Q: What does r²SCAN+rVV10 give for the band of the symmetric Mo-Cl stretch of Cl bonded to Mo (one mode per cell) at the reacting site before the step O-MoCl4* + AlMe3 → O-MoMeCl3* + AlMe2Cl (earlier: MoCl5 binds at O-H and loses Cl as HCl) on α-cristobalite SiO<sub>2</sub>(101) surface with 4.9 single silanol groups per nm² (in-plane cell area of 1.6 nm²) (remark: not checked against measurements)?
A: The infrared band strength per cell for out-of-plane polarisation is 20 km/mol.

Task: estimate the DFT-PBEsol result for the band of the scissor of NH2 bonded to Hf and Si (mixed with the scissor of NH2 bonded to Hf; 3 modes per cell) at the reacting site after the step N-HfCl2(NH2)* + NH3 → N-HfCl(NH2)2* + HCl (earlier: HfCl4 binds at N-H and loses Cl as HCl, then NH3 replaces the grafted group's Cl with NH2, releasing HCl) on β-Si3N4(0001) with 6.0 NH2 and 6.0 NH per nm² (1.5 nm² cell) (remark: not checked against measurements; the product may have lower forms).
Answer: infrared band strength per cell for out-of-plane polarisation 26 km/mol

Q: What does rev-vdW-DF2 give for the band of the Si-H stretch of SiH bonded to three Si (the highest in wavenumber of 3 such; one mode per cell) at the reacting site after the step Si-H* + Ir(acac)3 → Si-Ir(acac)2* + Hacac on H/Si(100)-(2×1) at 1 ML coverage (one H on each dimerized Si) (in-plane cell area of 1.2 nm²) (remark: not checked against measurements; the product may have lower forms)?
A: The infrared band strength per cell for out-of-plane polarisation is 6.7 km/mol.